Calculated properties

r²SCAN+rVV10 gives an isolated GaN(0001) slab of 7 cation planes built from the P6_3mc wurtzite phase (2×2 supercell, 3 OH⁻ added on the face P points toward and 3 H⁺ on the opposite face, 1 substitutional Sc_Ga per 35 Å² in the middle layers) (remark: not checked against measurements) a mean effective coordination number of Sc of 4.0, a mean bond length of Sc of 2.043 Å, a mean Bader charge of Sc of 1.88 e and a mean change in the bond vectors far from the dopants of 0.01 Å.

optB88-vdW//rev-vdW-DF2 predicts that the reaction MoO2Br2* → MoOBr2* + O* on Si-terminated Mo3Si(110) precovered with 14.8 H per nm² (1.35 nm² cell) (remark: the same calculation in rev-vdW-DF2 missed its lab check on clean surfaces' barriers; the barrier may be too high, as the path starts above the reactants' lowest state; the layer rearranges into a higher form than its reference, and a lower one may exist) has an energy of the transition state relative to the gas-phase reactant of -1.59 eV and an energy of the transition state less that on the clean surface, both relative to the gas of 1.00 eV.